First-principles data

* AuAl$_2$ [Fm$\bar{3}$m], fluorite-type structure, in tension along [110], other stresses relaxed: r2SCAN meta-GGA true stress at 1% elongation 1.27 GPa, true stress at 2.5% elongation 3.45 GPa, true stress at 5% elongation 7.14 GPa, true stress at 7.5% elongation 10.7 GPa, true stress at 10% elongation 13.7 GPa, true stress at 12.5% elongation 15.3 GPa
* AlN [P6$_3$mc], wurtzite structure, in uniaxial strain normal to (11-20), lateral lattice held: r2SCAN meta-GGA true stress at 1.2% elongation 4.79 GPa, true stress at 3% elongation 11.4 GPa, true stress at 6% elongation 21.3 GPa, true stress at 9% elongation 29.7 GPa, true stress at 12% elongation 36.7 GPa, true stress at 15% elongation 42.2 GPa
* GaN [P63mc], wurtzite structure, in tension along [0001], other stresses relaxed: RPBE true stress at 13.8% elongation 25.7 GPa, true stress at 15% elongation 23.8 GPa
* SiO$_2$ [P3$_1$21], α-quartz structure, in tension along [0001], other stresses relaxed: r2SCAN meta-GGA true stress at 27.5% elongation 41.0 GPa, true stress at 30% elongation 46.4 GPa, true stress at 32.5% elongation 52.0 GPa, true stress at 35% elongation 57.6 GPa, true stress at 37.5% elongation 63.1 GPa, true stress at 40% elongation 68.4 GPa
* Al$_2$O$_3$ [R$\bar{3}$c], corundum-type structure, in uniaxial strain normal to (10-10), lateral lattice held: RPBE true stress at 15% elongation 28.4 GPa
* Co [P63/mmc], under a constant hydrostatic pressure of 8 GPa, in tension along [2-1-10], other stresses relaxed, stress and strain counted from the hydrostatic state: DFT (PBEsol) true stress at 10% elongation 14.5 GPa
* Ru [P63/mmc], in uniaxial strain normal to (0001), lateral lattice held: RPBE (remark: past the first instability in r2SCAN) true stress at 9% elongation 37.9 GPa, true stress at 12% elongation 44.6 GPa, true stress at 15% elongation 48.6 GPa, true stress at 18% elongation 50.1 GPa, true stress at 21% elongation 49.7 GPa, true stress at 24% elongation 48.3 GPa
* TaN [P$\bar{6}$m2], WC-type structure, in tension along [10-11], other stresses relaxed: DFT (PBEsol) true stress at 12.5% elongation 38.5 GPa, true stress at 13.8% elongation 37.0 GPa, true stress at 15% elongation 35.6 GPa